Computed values

Calculations on CuAu-ordered InGaP2 (-1.2% biaxial strain in the (001) plane) with GW (G₀W₀@PBEsol) yield a calculated bandgap of 1.66 eV. In the lab, unstrained InGaP2 (phase not stated) shows a band gap of 1.8 eV.
With OFR2, we obtain for TiS2 (C2/m) a calculated bandgap of 0.00 eV. In experiments on TiS2 (C6, P-3m1), the optical gap is 0.7 eV (298 K, Ti1+xS2, x near 0).